crystal & space group & system & functional & result \\
\hline
ordered Mg$_{0.25}$Zn$_{0.75}$Se & Cm, monoclinic & - & DFT-PBE & formation energy from the elements -0.83 eV atom⁻¹ \\
O$_{10}$Ta$_{3}$V & Pm, monoclinic & at 6 GPa & DFT (LDA) & calculated minimum direct energy gap 1.800 eV \\